[HSE06 on r2SCAN+rVV10 geometries] zinc blende Al0.75Sc0.25N with Mg on 2.08% of the cation sites and Si on 2.08% of the cation sites, stress-free, one quasi-random Al34Sc12SiMgN48 cell (remark: not checked against measurements): energy above the wurtzite phase = 106.0 meV per formula unit
[r²SCAN] tungsten carbide (P-6m2, #187), sulfur in an interstitial position, another low site, S takes a site of C and pushes that atom out, S next to 6 W and 9 C, host C displaced off the lattice sites, 0.05 Å from the nearest ideal C site: partial charge on sulfur from Bader analysis = -1.06 e, S Bader volume = 12.8 Å3
[PBEsol ΔSCF on r2SCAN+rVV10 geometries] bare α-Al2O3(0001), Cl atom (bonded to Sn; one of 2 alike) of intact adsorbed SnCl4, coverage 0.73 per nm² (remark: not checked against measurements; partly dissociated, with a bond stretched by over 18%; at best metastable, as a reacted form is lower): Cl 2p3/2 binding energy minus that of Cl bonded to Sn in gaseous SnCl4 = -3.13 eV
[G0W0@ωB97X-D3(BJ)//ωB97X-D3(BJ)] gaseous HCS, name: thioformyl radical (remark: not checked against measurements): binding energy of the occupied level numbered 1 from the HOMO, degenerate sets counted once = 8.5 eV, binding energy of the occupied level numbered 2 from the HOMO, degenerate sets counted once = 11.3 eV, binding energy of the occupied level numbered 3 from the HOMO, degenerate sets counted once = 12.3 eV, binding energy of the occupied level numbered 4 from the HOMO, degenerate sets counted once = 12.7 eV, binding energy of the occupied level numbered 5 from the HOMO, degenerate sets counted once = 14.7 eV, binding energy of the occupied level numbered 6 from the HOMO, degenerate sets counted once = 15.3 eV